PBE+D3(BJ) predicts that AlBNSb (P-6m2) has a density of 4.078 g/cm³, a mean distance to the nearest neighbour of 2.007 Å, a lattice constant a of 3.477 Å, a lattice constant c of 6.750 Å and a mean distance from the Sb site to its 3 nearest neighbours of 2.007 Å. DFT (LDA) gives Cd2AsBr (R3m) a density of 5.424 g/cm³, a mean distance to the nearest neighbour of 2.596 Å, a lattice constant a of 4.392 Å, a lattice constant c of 20.87 Å and a mean distance from the Cd site to its first shell of neighbours of 2.533 Å.